We ran the study of a defect (r²SCAN, against HSE06's band edges) on the O_{i} defect in zinc-blende CdS and found that its mid-gap defect formation energy in the most favourable chemical-potential limit is 2.05 eV and its energy to form the interstitial from its elemental reservoir at a mid-gap Fermi level is 0.15 eV.
When the neutral V_{Se} defect in orthorhombic bismuth aluminum selenide BiAlSe3 (space group #40) is calculated with HSE06+D3, the vacancy-induced change in total magnetic moment is 0.00 Bohr magnetons.
When hexagonal CaAgBi intermetallic (space group #186) is calculated with r2SCAN meta-GGA, the density ρ is 7.43 g/cm3, the energy relative to the most stable decomposition products is -26 meV/atom and the cohesive energy is 3.06 eV/atom.
We ran r2SCAN meta-GGA on orthorhombic strontium lanthanum copper sulfide SrLaCuS3 (space group #62) and found that its formation energy is -1.97 eV/atom.